Calculated properties

Q: What does r²SCAN+D3(BJ) give for layered hexagonal MgMoN2 ((10-10)-plane biaxial strain: +1.5%) (remark: without LO-TO splitting)?
A: The highest zone-center phonon frequency is 782 cm-1.

Q: What does MACE-MPA-0 (machine-learned potential) give for Mg3CdO4 (Imm2, #44)?
A: The shear modulus (Hill average) is 40.00 GPa, the Young's modulus (Hill average) is 106.8 GPa, the Poisson's ratio (Hill average) is 0.334, the longitudinal speed of sound in a polycrystal is 6.231 km/s, the transverse speed of sound in a polycrystal is 3.108 km/s and the elastic Debye temperature is 447.4 K.

Q: What does DD-PBE0 give for ScGaCO (P63mc, #186)?
A: The calculated band gap is 2.02 eV.

Q: What does r2SCAN give for SnPbGe2Si8 (P1, #1) ((010)-plane biaxial strain: +1.2%) (remark: without LO-TO splitting)?
A: The highest zone-center phonon frequency is 490 cm-1.

Q: What does HSE06 give for Ga3AlN2Sb2 (Cm, #8)?
A: The calculated band gap is 0.00 eV.

Q: What does evGW0@r²SCAN give for Sn2O3 (C2/m, #12) ((001)-plane biaxial strain: +2%)?
A: The calculated band gap is 2.71 eV.

Task: estimate the HSE06+BSE result for Be2PN3 (Cmc21).
Answer: refractive index at 589 nm with excitons 2.150

Task: estimate the PBEsol result for Y2ScGaN (P4/mmm).
Answer: lowest optical phonon at the zone centre (negative if imaginary) 106.6 cm⁻¹, resistivity from phonons at 300 K (in the basal plane) 30.63 μΩ cm, resistivity from phonons at 300 K (along c) 30.45 μΩ cm, electron-phonon coupling constant λ 0.251 and electrons' mean free path at 300 K 7.448 nm

Q: What does SevenNet-0+D3(BJ) (machine-learned potential) give for In2GaAsSb2 (P3m1, #156)?
A: The lowest optical phonon at the zone centre (negative if imaginary) is 20.65 cm⁻¹.

Task: estimate the PBEsol result for monoclinic Ga2S3.
Answer: lowest optical phonon at the zone centre (negative if imaginary) 67.86 cm⁻¹

Task: estimate the PBEsol result for InGa4N5 (R3m, #160).
Answer: transverse speed of sound in a polycrystal 3.732 km/s and elastic Debye temperature 538.4 K

Task: estimate the PBEsol result for rock-salt CaO (Fm-3m) (-1% biaxial strain in the (111) plane).
Answer: lowest optical phonon at the zone centre (negative if imaginary) 285.9 cm⁻¹

Task: estimate the r²SCAN+D3(BJ)-ATM result for CaPd2GeSi (I4mm, #107).
Answer: density of states within about 0.2 eV of the Fermi level 0.494 states/eV per atom

Task: estimate the LDA result for HfZrAu8 (P4/m, #83) (remark: doubtful: it includes the strain energy of another functional's geometry).
Answer: formation energy -0.46 eV/atom

Q: What does PBEsol0 give for SrCaSi (F-43m, #216)?
A: The shear modulus (Hill average) is 22.87 GPa, the Young's modulus (Hill average) is 56.56 GPa, the elastic constant C11 is 81.90 GPa, the elastic constant C12 is 12.66 GPa, the elastic constant C44 is 17.23 GPa and the Poisson's ratio (Hill average) is 0.236.

Q: What does PBEsol give for VNi2 (Cmcm)?
A: The density of states within about 0.2 eV of the Fermi level is 0.859 states/eV per atom, the spin polarisation near the Fermi level is 6.28 %, the shear modulus (Hill average) is 90.35 GPa, the Young's modulus (Hill average) is 239.9 GPa, the largest spin moment on one atom is 0.350 μB and the Poisson's ratio (Hill average) is 0.328.

Task: estimate the HSE06 result for HfZr2MoN4 (P3m1, #156).
Answer: calculated band gap 0.00 eV

Q: What does DD-r²SCANH give for Li2TlAsI6 (R-3) (+2% uniaxial strain along [0001], other dimensions held)?
A: The calculated smallest direct gap is 3.150 eV.

Task: estimate the MACE-MPA-0 (machine-learned potential) result for SnGe2SiS8 (P-4, #81).
Answer: elastic constant C44 21.18 GPa, Poisson's ratio (Hill average) 0.233, longitudinal speed of sound in a polycrystal 3.710 km/s, transverse speed of sound in a polycrystal 2.189 km/s and elastic Debye temperature 244.6 K

Q: What does LC-ωPBE give for MgZn4S4Se (R3m) (+1% biaxial strain in the (0001) plane)?
A: The calculated band gap is 7.59 eV.

Task: estimate the PBEsol result for Mo4W5 (P-3m1, #164) (same cell size and shape as Ta4W5) (remark: without LO-TO splitting).
Answer: highest zone-center phonon frequency 229 cm-1

Q: What does MS0 give for Ta5Mo3 (Cmmm)?
A: The volume is 16.7 Å³/atom.

Q: What does r2SCAN give for HgZn3Se2Te2 (P3m1, #156) (uniaxially strained by -1.5% along [11-20])?
A: The lowest optical phonon at the zone centre (negative if imaginary) is 20.27 cm⁻¹.

Q: What does PBEsol+SOC give for V3O4 (I4/mmm) (remark: doubtful)?
A: The density of states within about 0.2 eV of the Fermi level is 0.891 states/eV per atom, the largest spin moment on one atom is 1.455 μB and the largest orbital moment on one atom, in size is 0.027 μB.